Computed values

Ho2CdSb4 (holmium cadmium antimonide) (space group P-4m2); r2SCAN+rVV10 (remark: 4f moments left out); magnetic moment per atom: 0.00 μB per atom